Calculated properties

crystal; symmetry; system; functional; result
In₂AsP; P4̄m2; Fᵢ; the study of a defect (r²SCAN+rVV10, against HSE06's band edges); "defect's formation energy in mid-gap, under the growth that favours it 0.78 eV; interstitial's formation energy in mid-gap, from its element -2.76 eV"
AgCd2GaSe4; I-42m; -; r²SCAN+rVV10; "shear modulus 16 GPa; Young's modulus 43 GPa"